First-principles data

When the aqueous oxidation of the Ge-Ge bond of Ge(OGeH3)(GeH3)2-GeH3 (a cluster model of germanium under its native oxide) by peracetic acid (3 further explicit waters, etchant at 1 mol/L, multistep oxidation) is calculated with ωB97M-V/SMD//B3LYP-D4 (remark: this method missed its lab check; probably too high, as this functional overestimates saddles with a long O-O bond), the Gibbs energy of the second transition state relative to the separated reactants (Ge-O forms, Ge-Ge breaks, O-O breaks and H transfer, 25 °C) is 103.5 kJ/mol.
We ran ωB97M-V/C-PCM//B3LYP-D4 on HF-mediated Ge–O bond scission in the GeO₂ model cluster Ge(OH)₃-OGe(OH)₃ in water (1 further explicit water, etchant at 1 mol/L, associative path) (remark: this method missed its lab check; in ωB97M-V/SMD it lies below a neighboring minimum, so is no barrier from that side) and found that its Gibbs energy of the second transition state relative to the separated reactants (H transfer, 25 °C) is 15.9 kJ/mol.
When hydrolysis of the Si–O bond in the SiO₂ cluster model Si(OH)₃-OSi(OH)₂F by H2O in aqueous solution (3 further explicit waters, in pure water, associative path) is calculated with ωB97M-V/C-PCM//B3LYP-D4 (remark: this method missed its lab check; in ωB97M-V/SMD it lies below a neighboring minimum, so is no barrier from that side), the Gibbs energy of the second transition state relative to the separated reactants (H transfer, 25 °C) is 73.1 kJ/mol and the Gibbs energy of the third transition state relative to the separated reactants (Si-O breaks and H transfer, 25 °C) is 76.2 kJ/mol.
We ran LC-ωPBE-D3(BJ)/SMD//B3LYP-D4 on the H₃PO₄-facilitated reaction of water with SiH₂F-SiH₃ (a silicon cluster model) that breaks the Si–Si bond in aqueous solution (3 further explicit waters, etchant at 1 mol/L, associative path) (remark: this method missed its lab check; the vibrations don't confirm a saddle) and found that its Gibbs energy of the second transition state relative to the separated reactants (Si-Si breaks, 25 °C) is 115.8 kJ/mol.